First-principles data

Crystal, System, Functional, Remark, −k_B d ln k_des/d(1/T) of the gaseous product at 250 °C [eV], "lg(k_des/s⁻¹) for gaseous product desorption, T = 250 °C"
OH-terminated amorphous SiO2 (4.1 OH nm⁻²), "reaction O-H* + Si2Cl6 → O-Si(SiCl3)Cl2* + HCl, 1.45 nm² supercell, gas pressure 10 Pa", transition-state theory on optB88-vdW//r2SCAN+rVV10, not checked against measurements; one patch of a glass that a learned potential made; the slab has a lower form, 0.33, 11.9